Computed values

We ran r2SCAN meta-GGA on ZrPdAl2 (Pnma) and found that its ΔHf is -0.75 eV/atom.
When Na2AgICl6 (P1) is calculated with r²SCAN+rVV10, the ΔHf is -1.07 eV/atom.
We ran r²SCAN+rVV10 on Pt4InBi12 (Im-3) and found that its ΔHf is -0.16 eV/atom.
When KNa2AlH6 (R3) is calculated with r2SCAN meta-GGA, the ΔHf is -0.24 eV/atom.
When Y2Ta4Co3C3 (C2/c) is calculated with r2SCAN meta-GGA, the ΔHf is -0.43 eV/atom.
We ran r2SCAN meta-GGA on Ba2MnPd4As3 (P-4m2) and found that its ΔHf is -0.77 eV/atom.
We ran r2SCAN meta-GGA on FeNi2Pd6 (Fmmm) and found that its ΔHf is -0.10 eV/atom.
We ran r2SCAN meta-GGA on SrNi3Cu9 (C2/m) and found that its ΔHf is 0.01 eV/atom.
We ran r2SCAN meta-GGA on MgPt3O6 (Cmmm) and found that its ΔHf is -1.13 eV/atom.
When CdGaCl3 (Pnma) is calculated with r²SCAN+rVV10, the ΔHf is -1.17 eV/atom.
We ran r²SCAN+rVV10 on RbTlAu2Se2 (Amm2) and found that its ΔHf is -0.53 eV/atom.
We ran r2SCAN meta-GGA on Ni8Ir (I4/mmm) and found that its ΔHf is 0.01 eV/atom.
We ran r2SCAN meta-GGA on Rb2KWO3F3 (Fmm2) and found that its ΔHf is -2.67 eV/atom.
Experimentally, Cu3Al (phase not stated) has a formation enthalpy of -16.8 kcal/mol (298 K). We ran r2SCAN meta-GGA on L12 Cu3Al and found that its ΔHf is -0.19 eV/atom.
We ran r2SCAN meta-GGA on Ag5CuSe4 (Immm) and found that its ΔHf is -0.06 eV/atom.
When ordered TlI0.2Cl0.8 (C2/m) is calculated with r²SCAN+rVV10, the ΔHf is -1.08 eV/atom.
We ran r2SCAN meta-GGA on RhPd2Pt (P6_3/mmc) and found that its ΔHf is 0.02 eV/atom.
When AlTi3N4 (Pm-3m) is calculated with r2SCAN meta-GGA, the ΔHf is -1.70 eV/atom.
We ran r2SCAN meta-GGA on Ra2Cu2O3 (C2/m) and found that its ΔHf is -1.73 eV/atom.
When Fe6RhIr (P4/mmm) is calculated with r2SCAN meta-GGA, the ΔHf is -0.16 eV/atom.
When Rb2HgF6 (Fm-3m) is calculated with r2SCAN meta-GGA, the ΔHf is -1.99 eV/atom.
We ran r2SCAN meta-GGA on TaNi2Au (I-4m2) and found that its ΔHf is -0.16 eV/atom.
We ran r2SCAN meta-GGA on Sm2Mn12P7 (P-6) and found that its ΔHf is -0.75 eV/atom.
When Ni(H2PO4)2·2H2O (P2_1/c) is calculated with r²SCAN+U+rVV10, the ΔHf is -1.59 eV/atom.